Ag (Fm-3m, No. 225), platinum on a silver site at a coherent twin boundary (CTB) on (111) / r²SCAN (VASP) (remark: not checked against measurements) / segregation energy at the site closest to the fault plane (negative = bound): 0.017 eV / E$_{seg}$ at the most stable site near the fault, negative for binding: 0.010 eV
ZnO (P63mc), Mn on Zn's site at the inversion domain boundary of the type IDB* on (10-10), charge 0 / HSE06 on r²SCAN geometries (remark: not checked against measurements) / segregation energy at the site closest to the fault plane (negative = bound): -0.009 eV
BP (F-43m, No. 216), arsenic on a boron site at a coherent twin boundary (CTB) on (111), rotation twin, q = 0 / PBEsol on rescaled r²SCAN geometries (VASP) (remark: not checked against measurements) / segregation energy at the site closest to the fault plane (negative = bound): 0.170 eV / E$_{seg}$ at the most stable site near the fault, negative for binding: -0.026 eV
Si-for-Ti substitution at one site 0.2 Å below the TiN(100) surface / RPBE on rescaled rev-vdW-DF2 geometries (remark: the same calculation in rev-vdW-DF2 missed its lab check on pure metals; reference state: run without spin, though it may be magnetic) / impurity segregation energy, E(this site) − E(same site type 4.2 Å deep): -0.24 eV
Pd in place of one Si atom 0.6 Å below the Co/Si-terminated CoSi(100) surface / BEEF-vdW on rescaled rev-vdW-DF2 geometries (remark: the same calculation in rev-vdW-DF2 missed its lab check on pure metals) / impurity segregation energy, E(this site) − E(same site type 4.4 Å deep): -0.66 eV
Pt (Fm-3m, No. 225), H interstitial at the (111) coherent twin boundary / PBEsol on r²SCAN geometries (remark: not checked against measurements) / segregation energy at the lowest-energy site in the fault (negative = bound): -0.059 eV
AlNi (Pm-3m, No. 221), Co_Al at the (112) APB, R = 1/2[11-1] / r2SCAN meta-GGA (remark: not checked against measurements) / segregation energy at the site closest to the fault plane (negative = bound): -0.592 eV
SiC (P63mc), interstitial Li at the triple Shockley stacking fault (5,3) on (0001), 4H polytype, Zhdanov numbers counted towards the Si face, charge +1 / PBEsol on rescaled r²SCAN geometries (VASP) (remark: not checked against measurements; uncertain by about 0.01 eV from the potential step across the fault) / segregation energy E$_{fault}$ − E$_{far}$ for the lowest site near the polar fault's middle, with E$_{far}$ taken on the side where the guest's energy is lower: 0.064 eV
Ti (P6$_{3}$/mmc, No. 194), substitutional Cd solute on the Ti site at the (0001) deformation fault (I2) / RPBE on r²SCAN geometries (remark: not checked against measurements) / segregation energy at the site closest to the fault plane (negative = bound): -0.325 eV